Computed values

Formula & Case & Theory & Remark & Decadic logarithm of the kinetic constant for passing over the barrier, k in s⁻¹, at 400 °C & Decadic logarithm of the kinetic constant for passing over the barrier, k in s⁻¹, at 600 °C & Decadic logarithm of the kinetic constant for passing over the barrier, k in s⁻¹, at 800 °C & Decadic logarithm of the kinetic constant for passing over the barrier, k in s⁻¹, at 1000 °C \\
\hline
otherwise clean 2×1-reconstructed Si(001) under an in-plane strain of −3.0% & reaction SiH2* → SiH* + H* (decomposition of an adsorbed fragment; the group's H moves to a surface Si atom that is two bonds from its site) bridging the two atoms of one dimer (Si and Si), 2.22 nm² cell & transition-state theory on rev-vdW-DF2//r2SCAN+rVV10 & r2SCAN+rVV10 missed its lab check on barriers; the path was followed in a higher electronic state & 6.0 & 7.6 & 8.6 & 9.3 \\
otherwise Cl-covered Si(001)-2×1 & reaction Cl* + H* → HCl(g) (recombinative desorption) at the two atoms of one dimer (Si-Cl and Ge-H), 2.36 nm² cell & transition-state theory on rev-vdW-DF2//r2SCAN+rVV10 & r2SCAN+rVV10 missed its lab check on barriers; the products lie above the transition state & -0.6 & 2.6 & 4.6 & 6.0 \\